DFT results

compound  symmetry  system  theory  remark  phonon frequency (below which 50% of the heat is carried) [THz]  phonon mean free path (below which 50% of the heat is carried) [nm]
MgO  Fm-3m  Hf on Mg's site, charge +2, no free-carrier scattering, 1e20 defects/cm³, 300 K, relaxation-time approximation  r²SCAN + T-matrix and Boltzmann transport  this method missed its lab check on dopants that give free carriers; the defect's scattering is probably a little low  6.8  21
c-BN  -  substitutional Y on the B site, neutral, 1e20 defects/cm³, 300 K, relaxation-time approximation  PBEsol (partly with r²SCAN force constants) + T-matrix and Boltzmann transport  the same calculation in r2SCAN missed its lab check; from a small supercell, whose images affect the defect strongly  12  77
diamond (C)  -  Be at a substitutional site, charge -2, no free-carrier scattering, 1e20 defects/cm³, 300 K, relaxation-time approximation  PBEsol (partly with r²SCAN force constants) + T-matrix and Boltzmann transport  the same calculation in r2SCAN missed its lab check on dopants that give free carriers; from a small supercell, whose images affect the defect strongly  9.0  810
AlN  -  substitutional Ta on the Al site, charge +2, no free-carrier scattering, 1e20 defects/cm³, 300 K, relaxation-time approximation  HSE06 (partly with r²SCAN force constants) + T-matrix and Boltzmann transport  the same calculation in r2SCAN missed its lab check on dopants that give free carriers; the defect's scattering is probably a little low  6.7  42
4H-CSi  P6₃mc  substitutional Sb on the C site, 4H polytype, hexagonal (h) C site, charge +1, no free-carrier scattering, 1e20 defects/cm³, 300 K, relaxation-time approximation  r²SCAN + T-matrix and Boltzmann transport  this method missed its lab check on dopants that give free carriers; the defect's scattering is probably a little low  2.6  840
diamond cubic Si  Fd-3m  interstitial W, neutral, 1e20 defects/cm³, 300 K, relaxation-time approximation  HSE06 (partly with r²SCAN force constants) + T-matrix and Boltzmann transport  the same calculation in r2SCAN missed its lab check; from a small supercell, whose images affect the defect strongly  1.1  1100
rutile GeO₂  -  substitutional Si on the Ge site, neutral, 1e20 defects/cm³, 300 K, relaxation-time approximation  PBEsol (partly with r²SCAN force constants) + T-matrix and Boltzmann transport  the same calculation in r2SCAN missed its lab check  3.8  62
InP  -  substitutional I on the P site, charge +2, no free-carrier scattering, 1e20 defects/cm³, 300 K, relaxation-time approximation  r²SCAN + T-matrix and Boltzmann transport  this method missed its lab check on dopants that give free carriers; the defect's scattering is probably a little low  0.81  630